Computed values

HSE06 gives AlScGa3InN6 (space group R3) (remark: doubtful: it includes the strain energy of another functional's geometry) an enthalpy of mixing ΔH_mix from the R3 end members InGa3Al2N6 and InGa3Sc2N6 of -1.120 meV/atom.